Simulation summary

Formula; Symmetry; Case; Functional; Remark; Strain normal to the (001) plane [%]
layered perovskite NiK2F4; -; biaxially strained by -1.2% in the (001) plane; DFT-PBEsol; -; 0.733
SrRuO3; I4/mcm; -2.4% biaxial strain in the (001) plane; DFT-PBE; -; 2.241
tetragonal Al2YLaO6; I-42m, #121; biaxially strained by -2% in the (001) plane; DFT-PBE; -; 1.563
monoclinic SnCuInAg; Pm, #6; biaxially strained by -1.2% in the (001) plane; DFT-PBEsol; doubtful; 1.925
tetragonal TiHfSr2O6; P4/mmm, #123; biaxially strained by -0.8% in the (001) plane; DFT-PBEsol; -; 0.402
tetragonal AgNb; P4/mmm, #123; biaxially strained by -3% in the (001) plane; DFT-PBEsol; -; 3.242
HfZr2CN2; I4mm; +1.6% biaxial strain in the (001) plane; DFT-PBE; -; -0.713
tetragonal IrRuGeSi; P4mm, #99; biaxially strained by -1% in the (001) plane; DFT-PBEsol; -; 1.064
tetragonal SnHf2SiO8; I-4m2, #119; biaxially strained by -3% in the (001) plane; DFT-PBE; -; 2.147
C11b MoGe2; -; biaxially strained by +1% in the (001) plane; DFT-PBEsol; -; -0.463
tetragonal MnLiAs; P4/nmm, #129; biaxially strained by +0.5% in the (001) plane; DFT-PBEsol; -; -0.324
tetragonal WO3; P4/ncc, #130; biaxially strained by +2.4% in the (001) plane; DFT (r2SCAN); -; -0.872
tetragonal BaTiO3; P4mm; +0.75% biaxial strain in the (001) plane; DFT-PBE; -; -1.246
tetragonal SnTiSr2O6; I4/m, #87; biaxially strained by +1.2% in the (001) plane; DFT-PBE; -; -0.818
tetragonal ordered Zr0.75Hf0.25O2; P-4m2, #115; biaxially strained by -2% in the (001) plane; DFT-PBEsol; -; 0.962
tetragonal Al2CoRu; P4/mmm, #123; biaxially strained by -1.6% in the (001) plane; DFT (r2SCAN); -; 1.304
HfZrGe2O8; I-4; -1% biaxial strain in the (001) plane; DFT (r2SCAN); -; 0.879
tetragonal TiZrBa2O6; P4mm, #99; biaxially strained by +2% in the (001) plane; DFT-PBE; -; -1.520
Ga6InAlN8; P-42m; +0.5% biaxial strain in the (001) plane; DFT-PBEsol; -; -0.564
tetragonal ScLiBa2O4; P4/mmm, #123; biaxially strained by -1% in the (001) plane; DFT-PBEsol; -; 0.493
tetragonal ordered Mg0.2Zn0.8O; I-4, #82; biaxially strained by -2% in the (001) plane; DFT-PBEsol; -; 2.962
tetragonal WGeSi; I4mm, #107; biaxially strained by -2% in the (001) plane; DFT-PBE; -; 0.979
tetragonal Fe2Si3; P-4c2, #116; biaxially strained by +0.75% in the (001) plane; DFT-PBEsol; -; -0.540
orthorhombic Cu2SrO3; Cmmm, #65; biaxially strained by -2% in the (001) plane; DFT-PBE; doubtful; 1.658